Q: What does harmonic transition-state theory on optB88-vdW//rev-vdW-DF2 give for *O<sub>3</sub> → *O<sub>2</sub> + *O on Rh(111) predosed with chlorine to 6.0 atoms nm⁻² (1.01 nm² of surface per periodic cell) (remark: the same calculation in rev-vdW-DF2 missed its lab check on clean surfaces' barriers; the saddle has no imaginary mode on a rigid slab; the saddle is mainly another motion than the bond's breaking)?
A: The log10 of the backward rate constant in s⁻¹ (300 °C, per site at unit coverages) is -5.7 and the log10 of the reaction probability per collision from the gas (300 °C, if the layer doesn't block it) is 0.0.

Task: estimate the transition-state theory on rev-vdW-DF2//r2SCAN+rVV10 (no better than guessing on published processes) result for the initial uptake of bis(ethylcyclopentadienyl)ruthenium after the inhibitor acetic acid (100 Pa; a layer with a one-molecule gap in each cell wherever it stays, which leaves SiOCH with none) on native copper oxide, modeled as Cu<sub>2</sub>O(100) with 5.6 bridging OH groups per nm², versus SiOCH, modeled as methylated amorphous SiO<sub>2</sub> with 2.8 Si-CH<sub>3</sub> and 1.4 OH groups per nm² (partial pressure of the precursor: 10 Pa) (remark: this method missed its lab check on sticking probabilities; first steps on ideal surfaces, not a film's selectivity; one patch of a glass that a learned potential made; the slab may have a lower form; this approach missed its lab check on selectivity; uptake on SiOCH may be too high; uptake on oxidised Cu may be too low).
Answer: log10 of the uptake rate on oxidised Cu over that on SiOCH (250 °C) -0.7 and log10 of the uptake rate on oxidised Cu over that on SiOCH (350 °C) -1.2

Task: estimate the r2SCAN result for H trapped at a vacancy of Ti in TiSi (space group Pnma) (H next to 3 Ti and 4 Si, including the vacancy's formation, H taken from H2 gas, removed Ti referred to the pure element) (remark: not checked against measurements).
Answer: solution energy (without zero-point energy) 3.37 eV and solution energy (with zero-point energy) 3.39 eV

Task: estimate the PBE0-D3(BJ)/SMD//B3LYP-D4 result for the aqueous oxidation of the Ge-Si bond of Ge(OH)3-SiH3 (a cluster model of SiGe) by HO2⁻ (3 further explicit waters, etchant at 1 mol/L, multistep oxidation) (remark: this method missed its lab check).
Answer: Gibbs energy of the third intermediate relative to the separated reactants (with the bond broken and nothing in its place, 25 °C) -23.1 kJ/mol, Gibbs energy of the fourth transition state relative to the separated reactants (Si-O breaks and H transfer, 25 °C) -20.1 kJ/mol, Gibbs energy of the fourth intermediate relative to the separated reactants (with the bond broken and nothing in its place, 25 °C) -60.5 kJ/mol, Gibbs energy of the fifth transition state relative to the separated reactants (Ge-O forms, O-O breaks and 2 H transfers, 25 °C) 8.2 kJ/mol and Gibbs energy of the product complex relative to the separated reactants (25 °C) -432.4 kJ/mol

Task: estimate the r2SCAN+rVV10 result for MoCl5 adsorbed on a full inhibitor layer of butylphosphonic acid (bound by BuPO3H2 + H* → PC4H10O3* + H2; 5.1 per nm²) on H-terminated Si(100)-(2×1), one H per surface dimer atom (cell footprint 1.18 nm²) (remark: not checked against measurements).
Answer: molecular adsorption energy (negative if bound) -0.64 eV

Q: What does optB88-vdW//rev-vdW-DF2 give for MnP-type PdSi (space group Pnma, orthorhombic) (remark: not checked against measurements; counts from a falsely ferromagnetic state of an element)?
A: The harmonic free energy of formation at 200 °C is -0.460 eV/atom, the harmonic free energy of formation at 300 °C is -0.462 eV/atom and the harmonic free energy of formation at 400 °C is -0.464 eV/atom.

Task: estimate the r2SCAN-D4//ωB97X-D3(BJ) result for Cl⁻ production by DEA to gas-phase BCl(NH<sub>2</sub>)<sub>2</sub> with B(NH<sub>2</sub>)<sub>2</sub> as the neutral fragment (remark: not checked against measurements).
Answer: thermochemical threshold energy at 0 K 1.59 eV

Task: estimate the r2SCAN result for P21/c-phase HfO<sub>2</sub> with 3.12% of cation sites Y, 3.12% of cation sites Gd and 1.56% of O sites vacant to compensate charge (σ = 0, single SQS configuration, Hf<sub>30</sub>YGdO<sub>63</sub>) (remark: not checked against measurements; 4f levels left out).
Answer: calculated band gap (counting any defect levels) 4.0 eV

Q: What does r2SCAN+rVV10 give for bis(cyclopentadienyl)dihydridomolybdenum adsorbed on hydroxylated m-ZrO<sub>2</sub>(-111) slab carrying 4.5 bridging OH per nm² (cell footprint 1.33 nm²) (remark: includes a rearrangement of the surface)?
A: The change in the cell's dipole moment on adsorption (positive if its positive end points outward) is 0.74 e Å, the zero-point correction to the adsorption energy is 0.02 eV and the harmonic entropy of adsorption (250 °C, 1 bar) is -179 J/(mol K).

Task: estimate the PBEsol ΔSCF on r2SCAN+rVV10 geometries result for an O atom (in C5MoO5; bonded to C) of the adsorbed product of the step Mo(CO)6 → Mo(CO)5* + CO on α-cristobalite SiO<sub>2</sub>(101) slab with single (Q3) silanols at a coverage of 4.9 nm⁻² (adsorbed at a surface density of 0.61 × 10¹⁴ per cm²) (remark: not checked against measurements; the product may have lower forms).
Answer: core-level O 1s binding-energy shift (relative to O bonded to C in gaseous hexacarbonylmolybdenum) -1.75 eV

Task: estimate the HSE06 on r2SCAN+rVV10 geometries result for polar Pca2₁ HfO<sub>2</sub> containing Sm on 12.5% of cation sites together with compensating O-site vacancies on 3.12% of O sites (cell relaxed to zero stress, single Hf<sub>28</sub>Sm<sub>4</sub>O<sub>62</sub> SQS, all units switched together through Pbcm, oxygen penetrating the cation planes) (remark: not checked against measurements).
Answer: switching barrier 200.3 meV per formula unit

Task: estimate the ωB97X-D3(BJ) result for gaseous Rh(CO)3⁺ (singlet, cation of: tricarbonylrhodium).
Answer: shortest Rh-C distance (center to ligand) 1.852 Å, longest Rh-C distance (center to ligand) 1.988 Å, smallest C-Rh-C angle 89 degrees and largest C-Rh-C angle 178 degrees